Calculated properties

1. a-InGaZnO4 model prepared by cooling at 3 K/ps, Zn atom (bonded to 5 O; 2.95 Å from the defect) at interstitial H (charge -1; as a hydroxyl; nearest metals Zn at 2.4 Å, Ga at 2.5 Å, In at 2.6 Å, In at 2.7 Å and Zn at 3.0 Å): DFT-r2SCAN (remark: not checked against measurements; a learned potential made the glass; it may ionize in a larger cell; metals trap two of the electrons, and in HSE06 such forms are almost never as stable as charge +1; includes a lasting rearrangement of the glass; without the cell's charged background, about 0.2 eV higher per unit of positive charge; with the core hole its sign may differ) Zn 1s XPS binding energy shift (initial-state approximation) referenced to the mean of all Zn sites in the defect-free film -0.01 eV, ΔE_B(Zn 1s, initial state) with respect to the same site in the defect-free cell 0.21 eV